First-principles data

[PBEsol] Ti₂Ge [P4/nmm, #129], Mn substitutional on Ti (MnTi) (5-fold site), 1 of 16 replaced: substitutional energy = 1.7 eV
[PET-OMat-S (machine-learned potential)] ScAuGa [P63/mmc], (11-20) surface, 4.4 Å film: surface energy σ = 1.2 J/m^2
[TM] Sc2Se2Te [Immm] (remark: doubtful: it includes the strain energy of another functional's geometry): heat of formation = -1.6 eV/atom
[rev-vdW-DF2] BaSbAs [P3m1, #156], (112̄0) face, 9.6 Å thick film: near-Fermi-level density of states (DOS, window half-width ≈ 0.2 eV) = 0.532 states/eV per atom
[HSE06+D3(BJ)] VZrHfSe₆ [R3, #146] (remark: doubtful: it includes the strain energy of another functional's geometry): heat of formation = -1.3 eV/atom
[HSE06] ZrY₂N₃ [I4/mmm, #139], neutral Zr vacancy (VZr), vs. pure elements, 30 atoms/cell (remark: doubtful: it includes the strain energy of another functional's geometry): defect formation enthalpy ΔHf = 3.6 eV
[PBEsol] Zn₃Pt₃PdMn [Pmmm, #47]: heat of formation = -0.5 eV/atom
[HSE06] RbSb [P2₁/c, #14], (010) face, 10.7 Å thick film: calculated minimum vertical band gap = 0.263 eV [measured: bulk RbSb (P212121): band gap = 0.88 eV]
[r²SCAN] SnGe₂Se₂Te [Cmc2₁, #36], (110) face, 11.4 Å thick film: calculated minimum vertical band gap = 1.250 eV
[HSE06] inverse trirutile V₂WO₆, Ta substitutional on W (Ta_{W}), 1 of 4 replaced: near-Fermi-level density of states (DOS, window half-width ≈ 0.4 eV) = 0.034 states/eV per atom, DOS spin polarization near EF = 100 %, total spin magnetic moment of the cell = 15 μB, maximum local spin moment = 1.621 μB
[PBEsol] Nb2Rh2InSb [I-42d], (110) surface, 6.5 Å film: vacuum work function = 4.3 eV
[N12] In₃Sc₅N₈ [Pmmm, #47], neutral In vacancy (VIn) (site 3 of 3), 32 atoms per supercell (remark: doubtful: the moment doesn't fit the electron count, so bands are partly filled on this k-mesh): total spin magnetic moment of the cell = 2.79 μB, maximum local spin moment = 0.328 μB
[r²SCAN0] RhCoAs₂P₂ [Pc, #7] (remark: doubtful: it includes the strain energy of another functional's geometry): excess enthalpy over a mechanical mixture of P21/c RhAsP and P21/c CoAsP = 22.43 meV/atom
[MACE-MPA-0 (machine-learned potential)] Rh₂B [Pnma, #62], (010) face, 5.7 Å thick film: surface energy σ = 2.1 J/m^2
[PBEsol+DMFT] CoWTi₂ [P4/mmm, #123]: largest screened d-shell local moment in the paramagnetic phase = 0.213 μB, max. d-shell μ_inst = 1.606 μB
[r²SCAN+rVV10] WSe2 [P-6m2], Mo substituting for W (site 1 of 3), 1 in 12: lattice constant a = 3.303 Å, unit-cell edge length c = 26.48 Å, ⟨dNN⟩ (dopant site, 6-fold coordination) = 2.531 Å, change in average atomic volume = -0.040 %
[PBEsol] CoRb₂F₆ [Fm3̄m, #225]: near-Fermi-level density of states (DOS, window half-width ≈ 0.4 eV) = 0.478 states/eV per atom, DOS spin polarization near EF = -94.36 %, maximum local spin moment = 0.801 μB
[PET-OMat-S (machine-learned potential)] SnPb₂Mg₂S₅ [R3m, #160]: elastic stiffness c44 = 41.13 GPa, ν_VRH = 0.276, polycrystalline longitudinal sound velocity = 4.327 km s⁻¹, vt (polycrystal) = 2.406 km s⁻¹, Debye temperature from elastic constants = 281.1 K
[PBE0-1/3] KNaMg2P2 [P4mm], neutral Mg vacancy, 24-atom cell (remark: doubtful: the moment doesn't fit the electron count, so bands are partly filled on this k-mesh): calculated largest eigenvalue gap in the neighborhood of the Fermi level = 1.103 eV, calculated E_LUMO − E_HOMO = 0.000 eV, total spin magnetic moment of the cell = 1.75 μB, maximum local spin moment = 0.341 μB
[r²SCAN] MoVC [P3m1, #156], (112̄0) face, 5.9 Å thick film: near-Fermi-level density of states (DOS, window half-width ≈ 0.2 eV) = 0.846 states/eV per atom
[HSE06] InCaBr₃, slab model of the (010) surface, thickness: approx. 14 Å: ionization potential (IP) = 6.1 eV
[r²SCAN] Cu3Sn2Bi [P63/mmc], (10-10) surface, 10.9 Å film: vacuum work function = 4.4 eV
[PBEsol] BeGeN₂ [Pna2₁, #33], (010) face, 8.9 Å thick film: E_vac − E_CBM = 3.6 eV
[BEEF-vdW] KIO3 [R3c], Rb substituting for K, 1 in 6 (remark: doubtful: it includes the strain energy of another functional's geometry): substitutional energy = 0.0 eV